Relaxed structures from a DFT study of an O vacancy near the interface of SiO2 on Si0.75Ge0.25(001) strained to Si

They can include metastable forms and reference structures, such as a clean host or a free molecule. Learned potentials proposed many of the starting structures, and made any amorphous part.

A reaction's end (Ge20H7O68Si113, net moment 1 μB), relaxed in r2SCAN:
208
Lattice="10.8886 0 0 0 10.8886 0 0.5327 0.1803 30.2467" pbc="T T T"
O 2.799 8.169 0.107
O 8.302 2.68 0.219
Si 1.633 7.077 0.549
Si 4.402 4.086 0.595
Si 3.932 9.285 0.578
Si 1.274 1.261 0.685
Si 7.232 1.52 0.716
Si 9.13 9.083 0.74
Si 9.411 3.761 0.798
Si 7.444 7.353 0.751
Si 2.804 5.392 1.804
Si 2.828 0.015 1.931
Si 0.091 8.179 1.945
Si 5.568 8.183 1.921
Si 5.675 2.739 2.019
Si 8.31 5.499 1.959
Si 10.923 2.6 2.14
Si 8.277 10.83 2.081
Si 4.192 6.752 3.235
Si 4.208 1.38 3.301
Si 1.495 4.055 3.292
Si 1.471 9.533 3.317
Si 6.988 4.12 3.379
Si 9.697 6.784 3.361
Si 6.84 9.53 3.394
Si 9.607 1.267 3.493
Si 2.869 8.155 4.639
Si 2.871 2.743 4.689
Ge 0.142 5.394 4.748
Ge 5.526 5.426 4.725
Si 8.294 8.17 4.698
Si 8.309 2.739 4.769
Ge 0.124 10.808 4.816
Ge 5.504 10.896 4.778
Ge 1.518 1.379 6.139
Si 4.187 4.06 6.146
Ge 1.537 6.819 6.123
Ge 6.942 6.819 6.134
Si 4.153 9.483 6.134
Ge 6.931 1.394 6.17
Si 9.663 4.044 6.172
Si 9.612 9.464 6.177
Si 5.551 2.745 7.547
Si 2.873 5.433 7.539
Si 8.307 5.417 7.519
Si 11.008 8.144 7.528
Si 5.548 8.179 7.525
Si 2.846 10.86 7.528
Si 8.298 10.873 7.543
Si 11.019 2.712 7.555
Si 4.19 1.369 8.874
Si 9.644 1.358 8.922
Si 1.519 4.057 8.897
Si 6.954 4.072 8.906
Si 4.211 6.816 8.915
Si 9.657 6.781 8.884
Si 1.482 9.503 8.893
Si 6.923 9.522 8.897
Si 8.305 8.153 10.23
Si 2.891 2.73 10.28
Si 8.309 2.737 10.304
Ge 5.582 5.429 10.306
Ge 11.014 5.397 10.28
Si 2.86 8.192 10.286
Ge 5.533 10.901 10.277
Ge 11.003 10.851 10.309
Ge 1.546 1.363 11.697
Ge 6.9 1.406 11.72
Si 4.229 4.056 11.714
Si 9.668 4.058 11.72
Ge 1.526 6.785 11.691
Ge 6.987 6.827 11.716
Si 9.604 9.463 11.665
Si 4.177 9.56 11.7
Si 10.953 8.1 13.033
Si 5.572 8.237 13.026
Si 8.231 10.814 13.011
Si 11.057 2.717 13.069
Si 2.93 5.429 13.093
Si 8.351 5.43 13.119
Si 5.549 2.772 13.191
Si 2.875 10.901 13.159
Si 9.62 1.283 14.265
Si 1.44 9.426 14.346
Si 1.576 4.056 14.438
Si 4.291 6.884 14.406
Si 6.992 4.136 14.529
Si 9.664 6.8 14.53
Si 6.889 9.527 14.475
Si 4.201 1.408 14.604
Si 10.916 10.757 15.608
Si 8.392 2.647 15.719
Si 2.826 8.153 15.739
Ge 11.11 5.409 15.85
Si 8.294 8.222 15.848
Ge 5.805 5.751 15.887
Si 3.051 2.979 15.983
Ge 5.588 10.908 15.976
O 1.089 0.911 16.303
Si 10.085 3.618 17.011
Si 4.242 4.612 17.125
Si 9.442 9.771 17.129
Si 7.323 1.182 17.199
Si 1.834 6.572 17.162
Si 3.974 9.574 17.175
Si 0.827 2.008 17.468
O 2.333 2.631 17.479
Ge 6.989 7.185 17.578
O 3.055 5.611 17.693
O 8.395 10.921 17.692
H 3.033 10.499 17.867
O 5.075 4.014 18.393
H 9.629 3.999 18.361
O 10.023 8.982 18.448
O 6.872 2.066 18.499
O 1.129 7.22 18.48
Si 5.393 8.557 18.704
O 0.344 1.18 18.776
Si 6.374 3.455 19.171
Si 10.675 7.712 19.226
O 7.592 4.531 19.278
O 9.632 6.463 19.321
Si 8.051 6.081 19.533
O 5.949 9.908 19.485
O 4.953 7.533 19.93
Si 10.96 1.309 20.363
O 9.373 1.286 20.739
O 5.881 3.159 20.664
O 11.119 8.233 20.694
O 0.714 2.716 20.796
O 4.643 0.858 21.017
Si 5.665 10.501 20.97
O 7.805 6.392 21.134
O 0.734 10.883 21.063
O 3.281 3.044 21.258
O 7.063 0.146 21.549
Si 4.728 2.404 21.493
O 1.655 5.084 21.534
Si 4.71 7.75 21.528
Si 1.792 3.461 21.733
Si 10.951 9.526 21.653
Si 8.619 0.351 21.837
O 3.172 7.346 21.821
O 9.356 9.795 21.832
O 5.007 9.311 21.857
Si 2.375 6.135 22.534
O 5.683 6.873 22.485
Si 7.168 6.207 22.644
H 9.842 4.954 22.81
O 5.215 2.566 23.031
O 7.008 4.611 22.984
O 0.735 9.212 23.083
O 1.428 2.967 23.226
O 8.749 1.025 23.293
O 3.47 5.238 23.326
O 1.334 6.715 23.617
Si 6.201 3.526 23.89
H 1.883 3.332 23.993
Si 0.514 8.004 24.138
O 9.843 7.616 24.155
Si 8.062 1.204 24.737
O 7.186 2.565 24.735
Si 8.404 7.076 24.651
O 5.304 4.372 24.94
Si 3.877 5.11 24.876
O 7.136 10.787 25.078
O 2.695 4.194 25.515
O 3.968 6.577 25.528
O 8.655 5.768 25.619
O 7.787 8.278 25.604
O 1.015 8.45 25.6
O 9.277 1.382 25.789
H 2.582 10.431 25.822
O 5.324 8.85 25.948
Si 6.813 9.513 26.044
O 0.715 2.676 26.39
Si 4.438 7.665 26.631
Si 1.946 9.349 26.583
Si 2.004 3.547 26.83
Si 10.107 2.234 26.878
Si 8.918 5.2 27.12
O 9.291 3.614 27.163
O 3.103 8.377 27.217
O 3.107 2.601 27.537
O 5.279 4.13 27.626
O 6.929 10.13 27.56
O 5.293 6.828 27.742
O 1.018 9.996 27.739
O 1.609 4.765 27.807
O 10.158 6.023 27.807
O 5.367 1.411 27.931
O 7.555 5.427 27.959
O 10.302 1.228 28.142
Si 4.564 2.789 28.215
Si 5.978 5.452 28.282
Si 6.165 0.181 28.651
Si 0.527 5.538 28.725
Si 10.974 10.784 28.797
O 9.877 9.751 29.408
O 1.323 6.739 29.467
O 5.118 10.139 29.474
O 7.227 0.885 29.647
H 7.703 7.294 29.561
O 4.419 3.087 29.804
O 10.831 4.479 29.788
H 2.328 2.384 29.938
O 5.757 5.348 29.894
O 0.944 0.324 30.093

A reaction's end (Ge20H7O68Si113, net moment 1 μB), relaxed in r2SCAN:
208
Lattice="10.8886 0 0 0 10.8886 0 0.5327 0.1803 30.2467" pbc="T T T"
O 2.834 8.223 0.19
O 8.361 2.747 0.278
Si 1.68 7.132 0.646
Si 1.299 1.284 0.733
Si 4.394 4.155 0.698
Si 9.162 9.131 0.742
Si 3.941 9.352 0.678
Si 7.262 1.632 0.809
Si 7.472 7.402 0.76
Si 9.494 3.792 0.877
Si 2.812 5.442 1.9
Si 2.832 0.059 2.016
Si 8.348 5.549 1.969
Si 0.103 8.235 1.988
Si 5.6 8.218 1.952
Si 5.692 2.813 2.098
Si 8.299 10.873 2.094
Si 0.064 2.597 2.217
Si 1.506 4.077 3.346
Si 4.22 6.8 3.282
Si 4.228 1.425 3.35
Si 7.023 4.188 3.417
Si 9.712 6.827 3.388
Si 1.474 9.572 3.375
Si 6.866 9.568 3.412
Si 9.614 1.279 3.542
Si 2.885 2.773 4.731
Si 2.877 8.185 4.67
Si 8.304 8.202 4.716
Ge 5.519 0.031 4.797
Si 8.316 2.768 4.79
Ge 0.14 5.42 4.771
Ge 5.546 5.468 4.761
Ge 0.123 10.828 4.866
Ge 1.541 6.838 6.135
Si 4.162 9.511 6.147
Ge 1.525 1.405 6.159
Ge 6.936 1.418 6.181
Si 4.202 4.09 6.163
Si 9.666 4.067 6.187
Ge 6.953 6.858 6.153
Si 9.611 9.48 6.203
Si 2.871 5.449 7.542
Si 8.303 5.436 7.52
Si 5.546 8.201 7.531
Si 11.004 8.151 7.533
Si 2.846 10.878 7.532
Si 8.292 10.889 7.548
Si 11.017 2.729 7.56
Si 5.548 2.759 7.55
Si 4.185 1.382 8.869
Si 9.639 1.369 8.911
Si 1.516 4.069 8.892
Si 6.949 4.085 8.89
Si 4.206 6.831 8.904
Si 9.65 6.79 8.879
Si 1.477 9.514 8.879
Si 6.916 9.537 8.895
Si 8.291 8.158 10.215
Si 2.877 2.732 10.267
Si 8.295 2.743 10.276
Ge 5.568 5.43 10.278
Ge 10.995 5.394 10.26
Si 2.844 8.194 10.26
Ge 5.52 10.907 10.263
Ge 10.992 10.853 10.285
Ge 1.506 6.782 11.649
Si 9.595 9.467 11.636
Ge 1.525 1.361 11.669
Ge 6.891 1.413 11.683
Si 9.649 4.05 11.689
Si 4.217 4.059 11.682
Ge 6.97 6.817 11.681
Si 4.156 9.559 11.663
Si 11.021 2.7 13.033
Si 2.892 5.418 13.039
Si 10.933 8.085 12.987
Si 5.539 8.216 12.967
Si 8.223 10.825 12.965
Si 5.534 2.765 13.143
Si 8.323 5.409 13.077
Si 2.846 10.885 13.115
Si 9.596 1.279 14.254
Si 4.236 6.874 14.336
Si 1.411 9.41 14.297
Si 1.538 4.039 14.377
Si 6.869 9.515 14.373
Si 4.177 1.395 14.529
Si 6.97 4.111 14.487
Si 9.642 6.773 14.466
Si 10.889 10.722 15.569
Si 8.359 2.635 15.715
Si 2.792 8.142 15.69
Si 8.259 8.208 15.732
Ge 11.079 5.385 15.792
Ge 5.727 5.714 15.78
Si 3.01 2.946 15.896
Ge 5.565 10.877 15.858
O 1.085 0.82 16.305
Si 10.099 3.576 16.965
Si 4.178 4.573 17.032
Si 7.272 1.099 17.114
Si 1.798 6.549 17.098
Si 3.957 9.591 17.083
Si 9.403 9.715 17.057
Si 0.825 1.964 17.423
O 2.328 2.591 17.407
Ge 6.893 7.17 17.372
O 3.01 5.577 17.621
O 8.355 10.86 17.618
H 3.037 10.527 17.786
O 4.969 3.9 18.283
O 6.709 1.886 18.426
H 9.772 3.942 18.355
O 1.085 7.175 18.42
O 9.971 8.921 18.376
Si 5.348 8.545 18.596
O 0.331 1.21 18.766
O 7.563 4.355 18.809
Si 6.302 3.344 18.995
Si 7.967 5.919 19.095
O 9.548 6.363 19.09
Si 10.592 7.619 19.124
O 5.985 9.826 19.429
O 4.752 7.534 19.753
Si 10.945 1.212 20.355
O 5.906 3.17 20.543
O 7.472 6.138 20.614
O 10.973 8.069 20.632
O 9.354 1.181 20.725
O 4.689 0.841 20.9
O 0.725 2.556 20.926
Si 5.653 10.435 20.902
O 0.687 10.713 20.929
O 3.311 3.026 21.159
Si 4.765 2.387 21.383
Si 4.567 7.705 21.362
Si 10.895 9.386 21.573
O 7.036 10.924 21.563
O 1.612 4.954 21.664
O 3.05 7.277 21.731
O 4.897 9.255 21.73
Si 8.6 0.247 21.83
Si 1.846 3.336 21.783
O 9.317 9.684 21.814
Si 7.031 6.061 22.163
O 5.573 6.767 22.214
Si 2.345 6.081 22.568
O 6.974 4.573 22.818
O 5.236 2.537 22.927
H 8.011 6.836 22.932
O 0.737 9.123 22.98
O 8.783 0.919 23.281
O 1.673 2.775 23.286
O 3.515 5.291 23.361
O 1.333 6.687 23.668
Si 6.22 3.503 23.783
H 2.091 3.221 24.029
Si 0.654 8.059 24.189
O 7.237 2.562 24.61
O 10.009 7.763 24.553
Si 8.139 1.225 24.724
O 5.366 4.33 24.883
Si 3.979 5.148 24.893
Si 8.606 7.363 25.239
O 7.274 10.82 25.213
O 1.401 8.634 25.486
O 2.788 4.266 25.564
O 4.163 6.598 25.569
O 9.357 1.523 25.741
O 8.795 5.888 25.925
O 5.626 8.811 25.98
H 2.816 10.659 26.034
O 8.216 8.553 26.309
Si 6.999 9.635 26.293
O 0.764 2.767 26.369
Si 2.183 9.474 26.626
Si 4.641 7.703 26.655
Si 2.022 3.656 26.847
Si 10.188 2.279 26.889
O 3.34 8.483 27.225
O 9.391 3.631 27.322
Si 8.973 5.2 27.377
O 3.056 2.709 27.642
O 5.221 4.24 27.699
O 6.902 10.322 27.746
O 1.579 4.894 27.774
O 5.438 6.897 27.823
O 1.139 9.958 27.771
O 5.308 1.532 28.012
O 10.408 1.2 28.084
O 10.124 6.063 28.146
O 7.576 5.317 28.163
Si 4.513 2.905 28.303
Si 5.998 5.492 28.401
Si 6.101 0.351 28.791
Si 11.073 10.779 28.789
Si 0.6 5.566 28.864
O 9.953 9.774 29.41
O 1.421 6.769 29.556
H 7.71 7.353 29.574
O 5.069 10.292 29.599
O 7.17 1.068 29.752
O 4.396 3.181 29.895
O 11.042 4.439 29.928
H 2.356 2.435 30.023
O 5.731 5.428 30.003
O 1.013 0.352 30.094

A reaction's end (Ge20H7O68Si113, net moment 1 μB), relaxed in r2SCAN:
208
Lattice="10.8886 0 0 0 10.8886 0 0.5327 0.1803 30.2467" pbc="T T T"
O 2.794 8.159 0.117
O 8.295 2.674 0.213
Si 4.404 4.095 0.603
Si 1.627 7.07 0.557
Si 3.928 9.271 0.587
Si 1.271 1.263 0.683
Si 7.223 1.521 0.725
Si 7.441 7.354 0.746
Si 9.125 9.089 0.731
Si 9.406 3.757 0.787
Si 2.804 5.394 1.813
Si 2.827 0.016 1.927
Si 0.085 8.183 1.941
Si 5.568 8.179 1.928
Si 5.675 2.746 2.027
Si 8.309 5.499 1.952
Si 10.919 2.602 2.136
Si 8.275 10.831 2.082
Si 4.191 6.753 3.242
Si 4.206 1.382 3.301
Si 1.492 4.053 3.292
Si 1.47 9.535 3.314
Si 6.991 4.125 3.382
Si 9.693 6.786 3.357
Si 6.84 9.53 3.396
Si 9.606 1.269 3.493
Si 2.867 8.158 4.639
Si 2.869 2.742 4.69
Ge 0.14 5.398 4.745
Ge 5.527 5.427 4.729
Si 8.293 8.17 4.698
Si 8.311 2.742 4.769
Ge 0.124 10.81 4.814
Ge 5.503 10.898 4.778
Ge 1.517 1.38 6.139
Si 4.187 4.061 6.145
Ge 1.536 6.822 6.122
Ge 6.942 6.822 6.136
Si 4.152 9.486 6.133
Ge 6.931 1.396 6.168
Si 9.664 4.047 6.171
Si 9.612 9.467 6.175
Si 5.551 2.748 7.546
Si 2.873 5.436 7.536
Si 8.308 5.419 7.519
Si 11.008 8.147 7.526
Si 5.547 8.182 7.525
Si 2.846 10.864 7.529
Si 8.299 10.876 7.541
Si 11.02 2.715 7.554
Si 4.19 1.372 8.873
Si 9.644 1.361 8.92
Si 1.52 4.06 8.896
Si 6.955 4.075 8.904
Si 4.211 6.819 8.914
Si 9.658 6.784 8.882
Si 1.482 9.506 8.892
Si 6.923 9.525 8.895
Si 8.306 8.158 10.228
Si 2.893 2.734 10.278
Si 8.31 2.741 10.302
Ge 5.583 5.433 10.304
Ge 11.015 5.4 10.278
Si 2.861 8.195 10.284
Ge 5.535 10.905 10.276
Ge 11.004 10.855 10.307
Ge 1.547 1.367 11.694
Ge 6.902 1.41 11.718
Si 4.231 4.06 11.712
Si 9.669 4.062 11.717
Ge 1.528 6.788 11.689
Ge 6.989 6.831 11.713
Si 9.606 9.466 11.663
Si 4.179 9.564 11.698
Si 10.955 8.103 13.029
Si 5.575 8.242 13.023
Si 8.233 10.818 13.009
Si 11.059 2.722 13.066
Si 2.933 5.433 13.091
Si 8.353 5.435 13.116
Si 5.551 2.777 13.188
Si 2.878 10.905 13.157
Si 9.623 1.288 14.262
Si 1.441 9.43 14.341
Si 1.579 4.06 14.435
Si 4.295 6.889 14.402
Si 6.995 4.141 14.527
Si 9.666 6.804 14.528
Si 6.892 9.532 14.473
Si 4.204 1.413 14.601
Si 10.919 10.762 15.604
Si 8.396 2.653 15.715
Si 2.828 8.158 15.732
Ge 11.112 5.413 15.847
Si 8.297 8.228 15.845
Ge 5.809 5.757 15.884
Si 3.055 2.984 15.98
Ge 5.591 10.914 15.973
O 1.094 0.916 16.297
Si 10.089 3.622 17.009
Si 4.247 4.616 17.122
Si 9.447 9.777 17.126
Si 7.327 1.188 17.195
Si 1.839 6.576 17.156
Si 3.974 9.58 17.167
Si 0.831 2.012 17.463
O 2.337 2.634 17.476
Ge 6.991 7.194 17.575
O 3.06 5.615 17.689
O 8.398 10.926 17.688
H 3.032 10.505 17.86
O 5.08 4.02 18.391
H 9.633 4 18.359
O 10.029 8.99 18.445
O 6.88 2.076 18.494
O 1.135 7.227 18.473
Si 5.39 8.564 18.697
O 0.349 1.182 18.771
Si 6.381 3.465 19.166
Si 10.682 7.718 19.22
O 7.597 4.543 19.274
O 9.638 6.469 19.31
Si 8.057 6.093 19.528
O 5.941 9.917 19.479
O 4.949 7.54 19.922
Si 10.967 1.308 20.358
O 9.38 1.283 20.733
O 5.894 3.166 20.66
O 11.127 8.233 20.689
O 0.723 2.713 20.793
O 4.653 0.869 21.025
Si 5.665 10.505 20.967
O 7.817 6.41 21.129
O 0.743 10.882 21.055
O 3.292 3.057 21.246
O 7.07 0.134 21.54
Si 4.738 2.418 21.491
O 1.652 5.08 21.54
Si 4.705 7.755 21.52
Si 10.962 9.526 21.648
Si 1.801 3.458 21.73
Si 8.625 0.346 21.83
O 3.169 7.345 21.814
O 5 9.316 21.849
O 9.367 9.793 21.83
Si 2.377 6.134 22.534
O 5.683 6.88 22.474
Si 7.172 6.229 22.636
O 5.225 2.594 23.028
O 7.036 4.63 22.976
O 0.75 9.213 23.077
O 1.451 2.952 23.222
O 8.749 1.022 23.283
O 3.479 5.24 23.321
O 1.34 6.714 23.62
Si 6.222 3.55 23.881
H 1.913 3.308 23.988
O 9.85 7.625 24.142
Si 0.523 8.008 24.134
Si 8.407 7.101 24.644
Si 8.07 1.215 24.729
O 7.206 2.584 24.72
O 5.333 4.402 24.933
Si 3.894 5.119 24.869
O 7.134 10.81 25.084
O 2.728 4.188 25.515
O 3.969 6.588 25.517
O 8.658 5.796 25.615
O 7.799 8.306 25.597
O 1.021 8.453 25.597
O 9.301 1.393 25.764
H 2.588 10.432 25.826
O 5.332 8.853 25.951
Si 6.815 9.53 26.045
O 0.741 2.662 26.353
Si 4.444 7.666 26.629
Si 1.952 9.35 26.584
Si 2.005 3.555 26.817
Si 10.133 2.242 26.853
O 9.362 3.651 27.127
Si 8.927 5.221 27.11
O 3.109 8.377 27.217
H 7.458 2.327 27.505
O 3.082 2.614 27.563
O 5.269 4.109 27.632
O 6.926 10.142 27.563
O 5.297 6.812 27.729
O 1.02 9.993 27.74
O 1.576 4.781 27.769
O 10.14 6.06 27.825
O 7.553 5.397 27.944
O 5.295 1.375 27.967
O 10.318 1.24 28.123
Si 4.539 2.782 28.237
Si 5.977 5.435 28.275
Si 0.515 5.544 28.719
Si 6.145 11.056 28.664
Si 10.975 10.792 28.789
O 9.869 9.767 29.401
O 1.326 6.728 29.472
O 5.12 10.094 29.475
H 7.692 7.294 29.557
O 7.192 0.873 29.675
O 4.409 3.092 29.824
O 10.824 4.472 29.773
H 2.317 2.391 29.938
O 5.761 5.344 29.888
O 0.94 0.329 30.09

A reaction's end (Ge20H7O68Si113, net moment 1 μB), relaxed in r2SCAN:
208
Lattice="10.8886 0 0 0 10.8886 0 0.5327 0.1803 30.2467" pbc="T T T"
O 2.832 8.223 0.184
O 8.357 2.748 0.275
Si 1.677 7.134 0.642
Si 1.298 1.286 0.73
Si 4.388 4.156 0.694
Si 9.161 9.135 0.738
Si 3.94 9.35 0.672
Si 7.259 1.634 0.808
Si 7.471 7.405 0.757
Si 9.49 3.793 0.873
Si 2.807 5.443 1.897
Si 5.598 8.22 1.95
Si 2.832 0.06 2.009
Si 8.346 5.551 1.966
Si 0.101 8.238 1.985
Si 5.689 2.817 2.094
Si 8.296 10.875 2.093
Si 0.062 2.599 2.214
Si 4.228 1.427 3.346
Si 1.504 4.078 3.345
Si 4.219 6.8 3.279
Si 7.022 4.189 3.414
Si 9.711 6.829 3.385
Si 1.474 9.574 3.37
Si 6.865 9.569 3.41
Si 9.613 1.281 3.54
Si 2.884 2.774 4.728
Si 2.877 8.187 4.667
Si 8.303 8.204 4.714
Ge 5.518 0.032 4.794
Si 8.316 2.77 4.788
Ge 0.139 5.422 4.769
Ge 5.546 5.47 4.758
Ge 0.124 10.83 4.862
Ge 1.542 6.84 6.132
Si 4.162 9.512 6.145
Ge 1.525 1.406 6.157
Ge 6.936 1.419 6.179
Si 4.202 4.091 6.161
Si 9.666 4.069 6.186
Ge 6.953 6.859 6.151
Si 9.612 9.482 6.2
Si 5.549 2.76 7.548
Si 8.303 5.438 7.519
Si 2.872 5.45 7.54
Si 5.546 8.203 7.529
Si 11.005 8.153 7.531
Si 2.846 10.879 7.531
Si 8.293 10.89 7.546
Si 11.018 2.731 7.558
Si 4.186 1.383 8.868
Si 9.641 1.37 8.91
Si 1.517 4.07 8.89
Si 6.95 4.086 8.89
Si 4.207 6.832 8.902
Si 9.651 6.791 8.877
Si 1.478 9.515 8.878
Si 6.917 9.538 8.893
Si 8.293 8.159 10.213
Si 2.879 2.734 10.265
Si 8.297 2.744 10.275
Ge 5.569 5.432 10.277
Ge 10.997 5.396 10.259
Si 2.846 8.196 10.259
Ge 5.522 10.908 10.261
Ge 10.993 10.854 10.284
Ge 1.508 6.783 11.649
Si 9.597 9.467 11.635
Ge 1.527 1.362 11.668
Ge 6.893 1.414 11.683
Si 4.218 4.06 11.681
Si 9.651 4.051 11.688
Ge 6.972 6.818 11.68
Si 4.158 9.56 11.662
Si 11.025 2.703 13.033
Si 2.894 5.419 13.04
Si 10.935 8.086 12.987
Si 5.542 8.218 12.966
Si 8.226 10.826 12.964
Si 5.535 2.766 13.143
Si 8.326 5.411 13.076
Si 2.849 10.887 13.114
Si 9.599 1.28 14.253
Si 4.239 6.875 14.334
Si 1.414 9.411 14.296
Si 1.542 4.04 14.379
Si 6.871 9.516 14.373
Si 4.179 1.396 14.53
Si 6.973 4.112 14.485
Si 9.645 6.775 14.467
Si 10.891 10.723 15.569
Si 8.362 2.636 15.712
Si 2.795 8.144 15.69
Si 8.261 8.209 15.732
Ge 11.082 5.386 15.795
Ge 5.73 5.714 15.777
Si 3.013 2.947 15.901
Ge 5.568 10.878 15.859
O 1.087 0.821 16.304
Si 10.101 3.576 16.966
Si 4.183 4.575 17.034
Si 7.275 1.102 17.113
Si 1.802 6.551 17.1
Si 3.962 9.589 17.084
Si 9.405 9.716 17.057
Si 0.827 1.962 17.425
O 2.329 2.589 17.41
Ge 6.898 7.166 17.372
O 3.014 5.579 17.621
O 8.358 10.863 17.617
H 3.043 10.525 17.788
O 4.978 3.912 18.288
O 6.714 1.893 18.423
H 9.766 3.941 18.354
O 1.091 7.18 18.423
O 9.974 8.923 18.377
Si 5.35 8.538 18.598
O 0.335 1.201 18.766
O 7.568 4.358 18.841
Si 6.305 3.346 19.004
Si 7.974 5.926 19.101
O 9.556 6.365 19.091
Si 10.598 7.622 19.126
O 5.985 9.819 19.433
O 4.746 7.531 19.753
Si 10.943 1.21 20.354
O 5.898 3.153 20.545
O 7.471 6.183 20.614
O 10.978 8.075 20.634
O 9.351 1.179 20.719
O 4.68 0.824 20.909
O 0.718 2.558 20.92
Si 5.654 10.425 20.907
O 0.687 10.717 20.942
O 3.304 3.011 21.166
Si 4.758 2.371 21.388
Si 4.568 7.692 21.364
O 1.613 4.957 21.638
Si 10.893 9.388 21.58
O 7.034 10.927 21.564
O 3.045 7.282 21.735
O 4.913 9.239 21.74
Si 8.598 0.249 21.828
Si 1.838 3.338 21.776
O 9.315 9.687 21.817
Si 7.047 6.064 22.176
O 5.558 6.734 22.213
Si 2.335 6.079 22.556
O 6.981 4.548 22.796
O 5.231 2.523 22.932
O 0.727 9.119 22.993
O 8.782 0.927 23.277
O 1.647 2.797 23.284
O 3.497 5.282 23.354
O 1.311 6.672 23.654
Si 6.22 3.495 23.777
H 2.078 3.24 24.022
Si 0.613 8.031 24.179
H 7.489 7.261 24.273
O 9.954 7.725 24.477
O 7.232 2.561 24.618
Si 8.139 1.226 24.721
O 5.368 4.339 24.868
Si 3.978 5.149 24.881
Si 8.592 7.358 25.24
O 7.275 10.818 25.206
O 4.164 6.604 25.547
O 1.316 8.575 25.516
O 2.794 4.268 25.565
O 9.357 1.518 25.739
O 8.757 5.895 25.93
O 5.627 8.814 25.983
H 2.756 10.611 25.955
O 8.217 8.554 26.288
Si 7.002 9.638 26.29
O 0.762 2.775 26.366
Si 4.634 7.704 26.642
Si 2.144 9.446 26.603
Si 2.025 3.658 26.845
Si 10.186 2.283 26.885
O 3.322 8.477 27.198
O 9.382 3.634 27.308
Si 8.964 5.201 27.375
O 3.057 2.704 27.636
O 5.222 4.236 27.693
O 6.912 10.325 27.743
O 1.585 4.894 27.776
O 5.428 6.893 27.809
O 1.136 9.964 27.765
O 5.308 1.529 28.009
O 10.409 1.208 28.084
O 10.127 6.062 28.127
O 7.573 5.319 28.174
Si 4.513 2.901 28.298
Si 5.992 5.492 28.397
Si 6.103 0.349 28.788
Si 11.071 10.784 28.786
Si 0.598 5.567 28.858
O 9.951 9.779 29.407
O 1.415 6.772 29.552
H 7.707 7.357 29.571
O 5.071 10.284 29.59
O 7.167 1.067 29.753
O 4.395 3.179 29.89
O 11.033 4.442 29.919
H 2.353 2.439 30.019
O 5.716 5.435 29.997
O 1.013 0.354 30.091
